Simulation summary

Ba2AcNb7O17 in P2/m, wavelength: 555, thickness: 200 | DFT (r2SCAN) | yellowness (b*): 4 | CIELAB chroma C*ab: 4 | solar absorptance αs (flat surface): 71 % | visible light transmittance of a film 200 nm thick: 3 % | width of the energy window where the principal components of Re ε differ in sign: 0.00 eV | difference in reflectivity between polarization directions at a wavelength of 555 nm: 10 points
YGaGe in I41md | DFT (r2SCAN) | ΔEf: -0.7 eV atom⁻¹